Computed values

Formula, Space group, Method, Shear modulus [GPa], Young's modulus [GPa]
W2O5, P2/m, r²SCAN+U+rVV10, 79, 211
ThNi2Si2, I4/mmm, DFT (PBEsol), 80, 207
Ti2SiC, P63/mmc, r²SCAN+rVV10, 132, 317
YZr3Ir2, Pmc2_1, r2SCAN meta-GGA, 33, 91
Gd2ZrO5, C2/c, r2SCAN meta-GGA, 62, 164
V2O2(OH)3, Cm, r²SCAN+U+rVV10, 56, 142
BaTi2O5, C2, r2SCAN meta-GGA, 70, 180
K2InBi, Pbcm, r²SCAN+rVV10, 11, 28
NaSb, P2_1/c, r²SCAN+rVV10, 11, 29
Ni3Te2, P2_1/m, r²SCAN+rVV10, 36, 94
MgInF5, C2/c, r²SCAN+rVV10, 41, 108
AgCuGa2Te2Se2, C2, r²SCAN+rVV10, 22, 59
olivine LiMnAsO4, -, r²SCAN+U, 41, 106
Gd3Al, Pm-3m, r2SCAN meta-GGA, 33, 81
Sr3Ag2, P4/mbm, r2SCAN meta-GGA, 11, 29
Ru2Pt, R-3m, r2SCAN meta-GGA, 132, 346
PrFeGe2O7, P21/c, r²SCAN+U, 57, 152
ordered PtSe0.25S0.75, P-4m2, r²SCAN+rVV10, 31, 86
CuGa2(SeO3)4, P2_1/c, r²SCAN+U+rVV10, 20, 49
FeIr2, Immm, r2SCAN meta-GGA, 140, 359
Sc4O, Cmce, r2SCAN meta-GGA, 41, 106
Sc4Rh3Cu, Im-3m, r2SCAN meta-GGA, 46, 124
Cu2MgSiTe4, I-42m, r2SCAN meta-GGA, 23, 60
Mg7Tl5, Cmmm, r2SCAN meta-GGA, 7, 20
NaLuS2, R-3m, r2SCAN meta-GGA, 37, 89
CaZnOS, P6_3mc, r²SCAN+rVV10, 39, 100
BaZnOSe, Cmcm, r2SCAN meta-GGA, 35, 88
LuScRh2, Fm-3m, r2SCAN meta-GGA, 54, 144
HfZnAl, Cmmm, r2SCAN meta-GGA, 77, 188
CaNb2O6, Fm-3m, r²SCAN+rVV10, 109, 278
BiTh2N2, I4/mmm, r2SCAN meta-GGA, 38, 96
GdIr2, Fd-3m, r2SCAN meta-GGA, 88, 233